First-principles data

monoclinic hafnia, F-on-O substitution next to a C-on-O substitution, charge 0, spin 1/2, on the O site with 4 Hf at a mean 2.20 Å and the O site with 3 Hf at a mean 2.08 Å, about C1 symmetry, nucleus: Hf with 6 O at 2.06 to 2.25 Å and 1 C at 2.24 Å, 2.24 Å from the atom with the most spin
functional: HSE06
remark: this charge is never the stable one; the isotropic part lacks core polarization
principal ¹⁷⁷Hf hyperfine value (smallest in size): 53.1 MHz
principal ¹⁷⁷Hf hyperfine value (middle in size): 53.6 MHz
principal ¹⁷⁷Hf hyperfine value (largest in size): 75.8 MHz